elemental sulfur (S) [P3221], uniaxially strained by -0.75% along [0001]; r2SCAN+D3(BJ); lowest optical phonon at the zone centre (negative if imaginary) 23.15 cm⁻¹
Y2CuAu [Fm-3m]; MS0; energy of formation -0.65 eV per atom
SrMgOTe [P63mc]; r2SCAN; mean electron mass 0.31 electron masses
TiCr3Al2 [P4/mmm]; PET-OMat-S (machine-learned potential); lowest optical phonon at the zone centre (negative if imaginary) 147.9 cm⁻¹
CsYIn2Br5Cl [P1]; PBEsol; mean distance from Br to its nearest neighbour 2.790 Å
TiMo3S6Te2 [P3m1]; BEEF-vdW; energy of formation -0.77 eV per atom
MgZn4S3Se2 [R3m]; LDA; energy of formation -0.92 eV per atom
Zr2W3N5 [P-6m2]; PBEsol; volume 10.8 Å³ per atom